Formula	Symmetry	System	Theory	Computed band gap E_g [eV]	experimental value
Mo₃Ru	No. 71	-	HSE06	0.00	Mo3Ru (phase not stated): band gap 0 eV (a metal, no gap)
TiHf3B4	Pmm2	-	HSE06	0.00	-
ScCa₂BiO₆	No. 146	sheared by +1.12% between the [0001] and [112̄0] axes	TASK	3.17	-
ordered Sc₀.₂₅Ga₀.₂₅Al₀.₅N	No. 25	(001) plane strained biaxially by +2%, remaining dimensions unchanged	HSE06	3.80	-